Simulation summary

P6$_{3}$/mmc MnTe(10$\bar{1}$2) on a R$\bar{3}$c Al$_{2}$O$_{3}$(0001) substrate, coincidence cell 2 by r2SCAN+rVV10 → ideal work of separation (W$_{sep}$) 0.934 J m⁻², shortest interatomic distance across the interface 2.11 angstrom, interfacial dipole 0.461 eV
R$\bar{3}$m RbNdSe$_{2}$(10$\bar{1}$4) on a P4mm BaTiO$_{3}$(100) substrate by r2SCAN+rVV10 → ideal work of separation (W$_{sep}$) 0.774 J m⁻², shortest interatomic distance across the interface 2.40 angstrom, interfacial dipole -0.258 eV
I4/mmm In(110) on a Pm$\bar{3}$n V$_{3}$Ge(100) substrate by r2SCAN+rVV10 → ideal work of separation (W$_{sep}$) 2.42 J m⁻², shortest interatomic distance across the interface 2.71 angstrom, ΔΦ (In relative to V$_{3}$Ge) 0.359 eV
Im$\bar{3}$m Nb(110) on an Im$\bar{3}$m K(110) substrate by r2SCAN+rVV10 → ideal work of separation (W$_{sep}$) 1.02 J m⁻², shortest interatomic distance across the interface 3.36 angstrom, ΔΦ (Nb relative to K) 2.32 eV